First-principles data

| Compound | Space group | System | Theory | off-center displacement of Se [angstrom] |
|---|---|---|---|---|
| alpha-Al2O3 | R-3c | substitutional selenium on the oxygen site (Se_{O}), net charge +4, off-centre Se in the optimised geometry, akin to an interstitial with an adjacent vacancy | r2SCAN | 1.23 |